First-principles data

* monoclinic SnGe2O6 (No. 15): DFT-r2SCAN volume per atom 13.3 Å³/atom
* SrCa2AlN3 (P21/c): DFT-r2SCAN E_f -1.14 eV/atom
* orthorhombic terbium palladium arsenide (TbPdAs) (No. 62): r²SCAN, with independent particles film extinction coefficient at 193 nm 1.93, film n at 193 nm 2.09, thickness for OD 3 at 193 nm 54 nm
* Ga5As3Te3 (Pmm2): DFT-HSE06 theoretical band-gap energy 0.36 eV
* tetragonal CdIn2GeAs4 (No. 121): r²SCAN+rVV10 maximum directional lattice thermal conductivity at 300 K from the Boltzmann transport equation with r2SCAN 10.00 W/(m K)
* Cs2PdCl6 (Fm-3m): r²SCAN+rVV10 theoretical band-gap energy 1.51 eV
* orthorhombic tantalum nickel boride (Ta2NiB2) (No. 71): DFT-r2SCAN volume per atom 11.0 Å³/atom
* tetragonal zirconium tantalum nitride (ZrTaN) (No. 129): linear response in r²SCAN λep 0.52
* orthorhombic La3Sb2Te (No. 71), gap: HSE06, wavelength: 248, period: 100, width: 30, height: 150: Meep, on PBEsol wire grid polarizer contrast ratio at 248 nm 33.8 dB, TM transmittance of the wire-grid polarizer at 248 nm 45 %
* 1T-TiTe2 (P-3m1): rev-vdW-DF2 E_f -0.71 eV/atom; vs measured: formation enthalpy -50.9 kcal/mol
* trigonal bismuth telluride (Bi2Te) (No. 164): r²SCAN+D4 incompressibility 32 GPa
* orthorhombic Ti3ON (No. 44): r²SCAN+rVV10 mass density 5.19 g/cm^3, E_compound − E_competing phases 54 meV atom⁻¹, crystal binding energy relative to isolated atoms 6.47 eV/atom, DOS at EF 0.66 per eV per atom
* Sc3AuO (Imma), (100) surface: DFT-r2SCAN WF 2.77 eV
* hexagonal Ba-Cu-Ga compound BaCuGa (No. 194), spin-orbit: if heavy: DFT-r2SCAN phonon contribution to the resistivity at T = 300 K along the best-conducting axis 37.04 μΩ·cm, electrical resistivity anisotropy ratio (max/min) 2.24, Ziman resistivity ρe-ph at T = 77 K (r²SCAN plus SOC correction, if any) 9.69 μΩ·cm, temperature coefficient of the phonon-limited resistivity at 300 K (r2SCAN, with any spin-orbit correction) 0.343 % per K, τ_Drude (300 K, r2SCAN, SOC-corrected where applicable) 5.6 fs, unscreened free-carrier plasma energy (r2SCAN meta-GGA, any SOC correction included) 4.39 eV
* monoclinic Ag-Al compound Ag3Al5 (No. 8): DFT-r2SCAN volume per atom 16.3 Å³/atom
* triclinic NbSe2Cl2 (No. 2): Boltzmann equation in r²SCAN+rVV10 proportion of κL due to wave-like phonon tunnelling at 300 K (Boltzmann equation, r2SCAN) 1.92 %, ratio of largest to smallest principal lattice thermal conductivity at 300 K from the phonon Boltzmann equation at the r²SCAN level 7.30, worst-direction phonon thermal conductivity kph at 300 K (Boltzmann transport, r2SCAN) 1.06 W/(m K), r2SCAN Boltzmann-equation mean phonon linewidth relative to frequency at 300 K 1.42 %, average lattice thermal conductivity at 300 K from the Boltzmann transport equation with r2SCAN 4.61 W/(m K)